1H-MoS$_{2}$ monolayer (free-standing) with two nearest-possible S vacancies on opposite faces, plus one P atom / transition-state theory on HSE06-D3(BJ) on r2SCAN+rVV10 geometries (remark: not checked against measurements; bonds of the sheet break open; only between two bound sites, not for getting free; leaving the opening costs more; rough, by a factor of ten or more; no tunnelling) / log10 of the rate of crossing the barrier through the sheet in s⁻¹ (from where it lands, 25 °C) -19.9 / log10 of the rate of crossing the barrier through the sheet in s⁻¹ (from where it lands, 400 °C) -1.7
single Br atom interacting with a perfect free-standing monolayer of 1H-WSe$_{2}$ / transition-state theory on rev-vdW-DF2 on r2SCAN+rVV10 geometries (remark: not checked against measurements; bonds of the sheet break open; new bonds form within the sheet; the atom probably desorbs more easily than it passes; rough, by a factor of ten or more; no tunnelling) / log10 of the rate of crossing the barrier through the sheet in s⁻¹ (from where it lands, 25 °C) -115.9 / log10 of the rate of crossing the barrier through the sheet in s⁻¹ (from where it lands, 400 °C) -45.0
one Br atom on free-standing graphene with a divacancy whose 4 rim atoms each carry one H / transition-state theory on HSE06-D3(BJ) on r2SCAN+rVV10 geometries (remark: not checked against measurements; the atom probably desorbs more easily than it passes; rough, by a factor of ten or more; no tunnelling) / log10 of the rate of crossing the barrier through the sheet in s⁻¹ (from where it lands, 25 °C) -66.8 / log10 of the rate of crossing the barrier through the sheet in s⁻¹ (from where it lands, 400 °C) -23.2
one S atom on free-standing monolayer h-BN with a four-atom hole (one N and its three neighbours) whose 6 rim atoms are replaced by O / transition-state theory on rev-vdW-DF2 on r2SCAN+rVV10 geometries (remark: not checked against measurements; a lower path may be missing; the atom probably desorbs more easily than it passes; rough, by a factor of ten or more; no tunnelling) / log10 of the rate of crossing the barrier through the sheet in s⁻¹ (from where it lands, 25 °C) -4.5 / log10 of the rate of crossing the barrier through the sheet in s⁻¹ (from where it lands, 400 °C) 4.2
one F atom on suspended monolayer hexagonal BN with a single B vacancy, its 3 rim atoms substituted with O / transition-state theory on RPBE-D3(0) on r2SCAN+rVV10 geometries (remark: not checked against measurements; bonds of the sheet break open; rough, by a factor of ten or more; no tunnelling) / log10 of the rate of crossing the barrier through the sheet in s⁻¹ (from where it lands, 25 °C) -15.8 / log10 of the rate of crossing the barrier through the sheet in s⁻¹ (from where it lands, 400 °C) 0.0
one Ne atom on free-standing monolayer 1H-MoS2 with a vacancy of one Mo and three of its S neighbours (cut from the upper face) / transition-state theory on HSE06-D3(BJ) on r2SCAN+rVV10 geometries (remark: not checked against measurements; the defect has reconstructed, with an atom moved to another site; rough, by a factor of ten or more; no tunnelling) / log10 of the rate of crossing the barrier through the sheet in s⁻¹ (per opening, from the gas at 1 bar, 25 °C) -35.9 / log10 of the rate of crossing the barrier through the sheet in s⁻¹ (per opening, from the gas at 1 bar, 400 °C) -12.3
one Cl guest atom on suspended monolayer graphene with a V$_{2}$ vacancy in which the 4 rim carbons are replaced by O / transition-state theory on rev-vdW-DF2 on r2SCAN+rVV10 geometries (remark: not checked against measurements; bonds of the sheet break open; the atom probably desorbs more easily than it passes; rough, by a factor of ten or more; no tunnelling) / log10 of the rate of crossing the barrier through the sheet in s⁻¹ (from where it lands, 25 °C) -30.5 / log10 of the rate of crossing the barrier through the sheet in s⁻¹ (from where it lands, 400 °C) -6.9
one He atom on free-standing graphene with a four-atom hole (one C and its three neighbours) / transition-state theory on r2SCAN+rVV10 (remark: not checked against measurements; rough, by a factor of ten or more; no tunnelling) / log10 of the rate of crossing the barrier through the sheet in s⁻¹ (per opening, from the gas at 1 bar, 25 °C) -3.9 / log10 of the prefactor for crossing the barrier through the sheet in s⁻¹ (per opening, from the gas at 1 bar, 25 °C) 6.1 / log10 of the rate of crossing the barrier through the sheet in s⁻¹ (per opening, from the gas at 1 bar, 400 °C) 2.1 / log10 of the prefactor for crossing the barrier through the sheet in s⁻¹ (per opening, from the gas at 1 bar, 400 °C) 6.5
one Se atom on suspended monolayer hexagonal BN with a tetravacancy of one B and its three bonded neighbours / transition-state theory on rev-vdW-DF2 on r2SCAN+rVV10 geometries (remark: not checked against measurements; bonds of the sheet break open; only between two bound sites, not for getting free; leaving the opening costs more; rough, by a factor of ten or more; no tunnelling) / log10 of the rate of crossing the barrier through the sheet in s⁻¹ (from where it lands, 25 °C) -6.6 / log10 of the rate of crossing the barrier through the sheet in s⁻¹ (from where it lands, 400 °C) 3.9